| Formula | Symmetry | System | Functional | Result |
|---|---|---|---|---|
| Ag1 Cl6 K1 P1 | C2 | - | r2SCAN meta-GGA | formation energy -0.94 eV/atom |
| F2 Ni1 O2 | P-1 | in the PdO2F2 lattice | DD-r²SCANH | net magnetic moment 0.00 μB/atom |